bare TiC(100), reaction HfCl4 → HfCl3* + Cl* at a full inhibitor layer of butanethiol (bound by BuSH → C4H9S* + H*; 2.5 per nm²), less one molecule per cell,, 1.21 nm² cell by optB88-vdW//r2SCAN+rVV10 (remark: not checked against measurements) => saddle-point energy relative to the isolated reactants -1.73 eV, barrier height measured from the adsorbed state 1.13 eV, shift of the transition-state energy by the inhibitor, inhibited less uninhibited surface, each at its best site -0.64 eV, final-state energy with products adsorbed, relative to reactants at infinite separation -1.79 eV
breakdown of CCHCCHO already adsorbed on molybdenum (321) into CCHO* and CHC* by RPBE//rev-vdW-DF2 => activation energy from the adsorbed reactant 0.72 eV
Al3Nb in I4/mmm, antisite disorder, D022 structure, long-range order parameter 0.50, where 1 is ordered and 0 random by PBEsol (remark: a cell changed shape, which a film might not allow) => minimum interatomic distance r$_{min}$ for Nb-Nb pairs 2.72 Å, d$_{min}$(Nb–Al) 2.65 Å, minimum interatomic distance r$_{min}$ for Al-Al pairs 2.68 Å
normal spinel MgAl$_2$O$_4$, substitutional arsenic on the magnesium site (As$_{\mathrm{Mg}}$) by r2SCAN with HSE06 band edges (remark: an unsure finite-size correction; the host's gap may be too narrow) => charge-state transition level (3+/+) referenced to the VBM 2.80 eV, charge-state transition level (3+/+) under the CBM 4.38 eV
hexagonal Ru in P6$_3$/mmc, molybdenum impurity atom on the (0001) facet, non-reconstructed (01$\bar{1}$9) vicinal with terraces of mean width 10.5 Å bounded alternately by A and B steps, Mo dopant on Ru sites in the edge row of the close-packed A step (square-faceted riser), line density 1 per 8.1 Å of step by PBEsol (remark: converged only to about 0.04 eV) => work function minus that of the bare surface -0.04 eV
gas-phase reaction SnMe3(GeH3) → SnMe3 + GeH3 by PBE0-D3(BJ) => bond dissociation energy at 298 K (as an enthalpy) 267.2 kJ mol⁻¹, entropy of reaction, ΔS$_{rxn}$ (T = 298 K, P = 1 bar) 161 J/(mol K)
AlB2-type VB$_2$ in P6/mmm by TASK (remark: not checked against measurements) => specific Sharvin conductance, (0001) plane 1.16 ×10¹⁵ S/m², specific Sharvin conductance, (10$\bar{1}$0) plane 0.958 ×10¹⁵ S/m², specific Sharvin conductance, (11$\bar{2}$0) plane 0.960 ×10¹⁵ S/m², specific Sharvin conductance, (10$\bar{1}$1) plane 1.02 ×10¹⁵ S/m², ballistic conductance per area, mean over all planes 1.02 ×10¹⁵ S/m²
isolated system of one neutral zirconium atom and one neutral gold atom, energies in the center-of-mass system, collision at zero impact parameter, lowest state found by scalar-relativistic r2SCAN (remark: not checked against measurements; r2SCAN's free Zr atom has a configuration that isn't the lowest in CCSD(T)) => r$_{min}$ at 1 eV 1.934 Å, r$_{min}$ at 3 eV 1.852 Å, r$_{min}$ at 10 eV 1.679 Å, r$_{min}$ at 30 eV 1.462 Å, r$_{min}$ at 100 eV 1.199 Å
pristine (010) facet of Pnma NiSi (smallest lattice constant b), O atom (in OS; bonded to S, and to Si of the surface) of reacted SOCl2 (split into OS (on Ni and Si) and 2 × Cl (on Si)), areal coverage of 0.89 per square nanometer by PBEsol ΔSCF on r2SCAN+rVV10 geometries (remark: not checked against measurements; the thin slab distorts; the surface is metastable, as it has a lower form; other products may be lower) => O 1s binding energy shift relative to O bonded to S in gas-phase SOCl$_2$ (work function of the adsorbate-free surface added) -3.41 eV
amorphous-phase In$_2$O$_3$, O atom (bonded to 4 In; 3.73 Å from the defect) at interstitial H (charge -1; as H on metal; nearest metals In at 1.9 Å, In at 2.0 Å, In at 2.9 Å, In at 3.1 Å and In at 3.1 Å) by HSE06 on r2SCAN geometries (remark: such values missed their lab check; a learned potential made the glass; usually not the lowest form at this charge) => ¹⁷O quadrupole coupling C_Q (eQV_zz/h) -1.87 MHz
PF on Si-terminated RhSi(011) in the MnP structure, indexed with b < a < c by RPBE//rev-vdW-DF2 (remark: the same calculation in rev-vdW-DF2 missed its lab check) => formation energy w.r.t. HF(g) + PH$_3$(g) + H$_2$(g) -0.75 eV
InP(110) slab, initially bare, with H surface coverage of 8.2 atoms per square nanometre, removal of one surface atom as InH3(g), cell area 1.47 nm² by rev-vdW-DF2//r2SCAN+rVV10 (remark: not checked against measurements; an upper bound) => removal energy of the most easily removed site found, with surface species providing any ligands 5.35 eV
one Li atom on free-standing monolayer h-BN with a 21.8° tilt boundary of pentagons and heptagons, with N-N bonds by r2SCAN+rVV10 (remark: not checked against measurements) => barrier to cross the sheet from its most stable binding site 2.21 eV
gaseous Si2H4, name: disilene by r2SCAN-D4//ωB97X-D3(BJ) (remark: not checked against measurements) => anion vertical detachment energy 1.74 eV
HfCl4 adsorbed on hydroxylated wurtzite ZnO(0001), with 5.6 bridging OH per nm², coverage 0.92 per nm², intact by r2SCAN+rVV10 (remark: the slab has an unscreened polarization field; a bond of the surface opens) => q$_{ads}$ (Bader, net) -0.25 e, adsorption-induced vacuum level shift 1.91 eV
gas-phase reaction TiPh(OMe)3 → Ti(OMe)3 + Ph by a collision-limit estimate on ωB97M-V//PBE0-D3(BJ) (remark: not checked against measurements) => upper-bound log10 k(p→∞) at 200 °C, with k in s⁻¹ -9.4, upper-bound log10 k(p→∞) at 300 °C, with k in s⁻¹ -4.2, upper-bound log10 k(p→∞) at 400 °C, with k in s⁻¹ -0.5
TaN in P-6m2, Al on N's site, rich limits set by the pure elements or spontaneous vacancies, ignoring other compounds by optB86b-vdW on r2SCAN geometries (remark: not checked against measurements; may not be converged with the cell's size) => defect formation energy of dissolved Al, Ta-rich chemical potentials, bulk Al reference 6.86 eV, defect formation energy of dissolved Al, N-rich chemical potentials, bulk Al reference 9.53 eV
C$_2$H$_3$O$_2$⁻ binding to [Y(H$_2$O)$_8$]³⁺ in water to give [Y(C$_2$H$_3$O$_2$)(H$_2$O)$_6$]²⁺ with release of 2 H$_2$O, ligand, in any protonation state: acetate by DLPNO-CCSD(T)/CBS//B3LYP-D4 plus ωB97M-V/SMD solvation with no outer waters (remark: the same calculation in ωB97M-V/SMD missed its lab check; the method's mean absolute error on like measurements is 9.5 log units) => common logarithm of the equilibrium binding constant at 25 °C 9.1
α-As2Te3 in C2/m, P on Te's site, on the 4i site with 3 As neighbours at a mean 2.80 Å, in the growth that favours it most, with chemical potentials relative to the elements of 0 eV for P and -0.01 eV for Te by r2SCAN+rVV10 with HSE06 band edges + a hydrogenic model with r2SCAN's band mass (remark: not converged with the cell's size; not checked against measurements) => formation energy E$_f$ of the defect with charge 0 for a Fermi level at the top of the valence band 1.05 eV
aqueous [Hg(NH3)(H2O)5]²⁺, distorted octahedral, singlet by ωB97M-V/SMD//B3LYP-D4 with no outer waters => highest occupied MO energy -10.870 eV, ε$_{LUMO}$ (orbital may be diffuse) -0.110 eV, Gibbs energy of solvation in a continuum solvent -886.3 kJ mol⁻¹, dipole moment relative to the centre of mass 7.63 D
adsorbed SiH$_3$ on the clean (001) surface of C54-TiSi$_2$, intact molecule, surface coverage 0.64 nm^-2 by RPBE (remark: the thin slab distorts; the surface is metastable, as it has a lower form) => min. d(H–Ti), adsorbate H to surface Ti 1.87 Å
AlN(0001) with NH$_2$ on three of every four top Al atoms and NH$_3$ on the fourth, with adsorbed WCl$_5$, intact molecule, surface coverage 1.00 nm^-2 by r2SCAN+rVV10 (remark: the slab has an unscreened polarization field; a bond of the surface opens) => surface distortion energy 3.20 eV, deformation energy of the adsorbate 1.93 eV, interaction energy of the deformed adsorbate and surface -6.07 eV, nonlocal dispersion contribution to the adsorption energy -0.58 eV, ZPE change on adsorption 0.03 eV, highest normal-mode wavenumber of the adsorbate in the harmonic approximation 360 1/cm
model of the native oxide film on cobalt, wurtzite CoO(0001) with bridging OH at a surface density of 5.7 nm⁻², reaction O-H* + HfCl4 → O-HfCl3* + HCl, supercell area of 1.40 nm² by rev-vdW-DF2//r2SCAN+rVV10 (remark: r2SCAN+rVV10 missed its lab check on barriers; includes a rearrangement of the surface; other bonds change too; the products lie above the transition state; the saddle covers only an earlier part of the step; the saddle covers only part of the step; this method nearly closes the oxide's gap) => barrier height measured from the adsorbed state 0.62 eV
α-cristobalite SiO2(101) with 4.9 single silanols per nm², etch step (*NH)(*O)2SiF + HF(g) → (*O)2SiF2···*NH2 (HF adding across the Si-N back bond; NH in place of one of the site's O neighbours), 1.63 nm² cell by transition-state theory on HSE06-D3(BJ)//r2SCAN+rVV10 (remark: r2SCAN+rVV10 missed its lab check on barriers) => log10 of the reaction rate per free site (s⁻¹) from the gas at 1 Torr and 25 °C -8.3, log10 of the reaction rate per free site (s⁻¹) from the gas at 1 Torr and 250 °C -3.8, log10 of the reaction rate per free site (s⁻¹) from the gas at 1 Torr and 600 °C -1.3, log10 of the first-order rate constant in s⁻¹ for reaction of the adsorbed reactant at 25 °C -5.0, log10 of the first-order rate constant in s⁻¹ for reaction of the adsorbed reactant at 250 °C 2.4, log10 of the first-order rate constant in s⁻¹ for reaction of the adsorbed reactant at 600 °C 6.4